Au12Ba2Ga7 (P-3); r2SCAN meta-GGA; resistivity times mean free path along worst axis: 24.0 ×10⁻¹⁶ Ω m²
CaZn11Al (C2/m); r2SCAN meta-GGA; resistivity times mean free path along worst axis: 20.6 ×10⁻¹⁶ Ω m²